compound, symmetry, case, theory, remark, surface energy [J/m²]
La-Au-Zn compound LaAuZn₂, #63, "(001) surface plane, thickness t = 13.5 Å", BLYP, doubtful: it includes the strain energy of another functional's geometry, 0.89
iron palladium phosphide (FePdP), #129, "(100) surface plane, thickness t = 10.8 Å", r²SCAN+rVV10, -, 1.55